First-principles data

Q: What does r2SCAN give for SrAlGeF (P4/nmm)?
A: The average volume of strontium atoms by Bader partitioning is 17.9 Å³, the average volume of aluminum atoms by Bader partitioning is 8.9 Å³, the average volume of germanium atoms by Bader partitioning is 38.0 Å³ and the average volume of fluorine atoms by Bader partitioning is 14.4 Å³.